Simulation summary

When BaHg5Te (P4/nmm) is calculated with r²SCAN+rVV10, the current spin polarization P (majority minus minority) is 0.0 %, the rms Fermi velocity is 6.00 10⁵ m/s, the minimum plasma frequency over all directions is 2.42 eV, the bulk resistivity times mean free path, ρ0λ is 52.7 10⁻¹⁶ Ω m², the resistivity × electron MFP, best axis is 47.4 10⁻¹⁶ Ω m² and the (ρλ)_max (worst axis) is 55.8 10⁻¹⁶ Ω m².
When Sb2As2Se5I2 (C2) is calculated with r²SCAN+rVV10, the calculated band-gap energy is 1.24 eV.